Calculated properties

[r²SCAN] SrCuSi (P2_13): formation energy = -0.4 eV/atom
[r²SCAN] Ti2Pd3Pt3 (P63/mmc): formation energy = -0.8 eV/atom